Computed values

PBEsol predicts that ZrPbGeSiO8 [P2] has a volume of 10.7 Å³/atom.